Computed values

ytterbium actinium sulfide YbAcS3 in Cmcm; r2SCAN shifted to the HSE06 gap; refractive index n along [100] at λ = 589 nm 2.85; index of refraction for b-polarized light (589 nm) 3.81; refractive index n_c at 589 nm 3.02